First-principles data

single water molecule incorporated molecularly or as two hydroxyl groups in amorphous indium gallium zinc oxide (In:Ga:Zn = 2:3:1), at a site beside a void where it rests at charge 0 as two hydroxyls, with O bonded to Ga at 1.92 Å, In at 2.26 Å, and O bonded to Ga at 1.85 Å, In at 2.28 Å, Fermi level at the conduction band minimum, against water vapour
functional: HSE06 (relaxed in HSE06)
remark: a learned potential made the glass; not checked against measurements, and a related check on crystals missed; without dispersion; one site in one model
E$_{form}$, charge state 0: -1.03 eV

SiCl$_3$ on the Si-terminated IrSi(011) surface (axes b < a < c)
functional: RPBE//rev-vdW-DF2
remark: the same calculation in rev-vdW-DF2 missed its lab check; some starts fell apart, so it may be short-lived
formation energy referenced to gas-phase HCl, SiH$_4$ and H$_2$: -2.68 eV

CCHCHC adsorbed on Ir(111) precovered with 5.8 O per nm², 1.03 nm² cell
functional: RPBE//rev-vdW-DF2
remark: the same calculation in rev-vdW-DF2 missed its lab check on clean surfaces
formation energy referenced to gas-phase CH$_4$ and H$_2$: 6.31 eV
change in E$_{ads}$ with respect to the pristine surface (positive = less strongly bound): 1.12 eV

nitrogen-on-oxygen substitutional defect in amorphous indium-gallium-zinc oxide (In:Ga:Zn molar ratio of 1:4:1), O site originally coordinated by three Ga at 1.81, 1.93 and 1.94 Å, Fermi level at the CBM, relative to ½N$_2$ and ½O$_2$
functional: HSE06 hybrid DFT
remark: a learned potential made the glass; not checked against measurements, and a related check on crystals missed; a single hole may be bound too weakly; one site in one model
E$_{form}$, charge state 0: 4.67 eV

CH$_2$C(O)CHC(CH$_2$)O on Rh(111)
functional: optB88-vdW//rev-vdW-DF2
remark: the same calculation in rev-vdW-DF2 missed its lab check
formation energy referenced to gas-phase CH$_4$, H$_2$O and H$_2$: 4.39 eV

Al(C2H5)2Cp adsorbed on Al/Ni-terminated NiAl(110)
functional: r2SCAN+rVV10//rev-vdW-DF2
remark: the same calculation in rev-vdW-DF2 missed its lab check; some starts fell apart, so it may be short-lived
formation energy (against Al(C2H5)2Cp(g)): -1.72 eV
formation energy (reference species: Al(s), CH$_4$(g), H$_2$(g)): 7.95 eV

fluorine-on-oxygen substitutional defect in amorphous indium-gallium-zinc oxide (In:Ga:Zn molar ratio of 10:1:1), at an O site originally bonded to In at 2.08 Å, Zn at 2.09 Å, In at 2.11 Å, In at 2.52 Å, Fermi level at the conduction band minimum, against ½F2 and ½O2
functional: DD-PBE0
remark: a learned potential made the glass; not checked against measurements; one site in one model; may include the glass's own relaxation
E$_{form}$, charge state +1: -1.32 eV

amorphous Ga$_2$O$_3$ containing an O_i defect, peroxide configuration when the defect charge is 0, one O coordinated to Ga at 1.88 and 2.15 Å, the other to Ga at 1.98 and 2.08 Å, Fermi energy at the conduction band edge, relative to ½O$_2$
functional: HSE06 hybrid DFT
remark: a learned potential made the glass; not checked against measurements, and a related check on crystals missed; a single hole may be bound too weakly; one site in one model
E$_{form}$, charge state -1: -0.46 eV

HCO adsorbed on Al-terminated γ-TiAl(110)
functional: optB88-vdW//rev-vdW-DF2
remark: the same calculation in rev-vdW-DF2 missed its lab check; some starts fell apart, so it may be short-lived
formation energy referenced to gas-phase CH$_4$, H$_2$O and H$_2$: 0.60 eV

F_i defect in amorphous In-Ga-Zn oxide, cation ratio In:Ga:Zn = 2:1:3, fluoride site in the -1 state, F–cation distances 1.86 Å (Ga) and 2.23 Å (In), E$_F$ at the CB edge, ref. ½F$_2$
functional: HSE06 (relaxed in HSE06)
remark: a learned potential made the glass; not checked against measurements; one site in one model
E$_{form}$, charge state -1: -3.12 eV

MoN(CO)$_2$/β-Mo$_2$N(001) (mixed Mo/N termination)
functional: optB88-vdW//rev-vdW-DF2
remark: the same calculation in rev-vdW-DF2 missed its lab check; some starts fell apart, so it may be short-lived
E$_{form}$ (ref. Mo(s), CH$_4$(g), H$_2$O(g), NH$_3$(g), H$_2$(g)): 2.31 eV

O-site N in amorphous In-Zn mixed oxide ([In]:[Zn] = 1:3), site average, E$_F$ at the conduction-band edge, referenced to ½N$_2$ and ½O$_2$
functional: DD-PBE0
remark: a learned potential made the glass; not checked against measurements, and a related check on crystals missed; a single hole may be bound too weakly
E$_{form}$, charge state 0: 4.71 eV